Simulation summary

[r2SCAN+rVV10] HgBiO₂Cl (Cmcm): net magnetic moment μ = 0.00 Bohr magnetons per atom
[r2SCAN] NiMg₅Nd (Cmcm) (remark: 4f moments left out): net magnetic moment μ = 0.00 Bohr magnetons per atom
[r2SCAN] Mo₄W₂Cs₃As₆ (I4/mmm): net magnetic moment μ = 0.00 Bohr magnetons per atom
[PBEsol] Ni₂Y₂O₇ (Fd-3m): net magnetic moment μ = 0.00 Bohr magnetons per atom
[r2SCAN] CaThSc2Si2 (P4/nmm) (remark: the magnetic order is undecided): net magnetic moment μ = 0.04 Bohr magnetons per atom
[optB86b-vdW] Y₂CI₂ (R-3m): net magnetic moment μ = 0.00 Bohr magnetons per atom
[r2SCAN] NiLa₄N (Cmcm): net magnetic moment μ = 0.00 Bohr magnetons per atom
[r2SCAN] ScBaKSi₂O₇ (P2₁/m): net magnetic moment μ = 0.00 Bohr magnetons per atom
[r2SCAN] NdPO₄ (P6₂22) (remark: 4f moments left out): net magnetic moment μ = 0.00 Bohr magnetons per atom
[r2SCAN] Ga₃Ir (Cmcm): net magnetic moment μ = 0.00 Bohr magnetons per atom
[r2SCAN] LiMgHfPd (F-43m): net magnetic moment μ = 0.23 Bohr magnetons per atom
[r2SCAN] NdPt3Si (P4mm) (remark: 4f moments left out): net magnetic moment μ = 0.00 Bohr magnetons per atom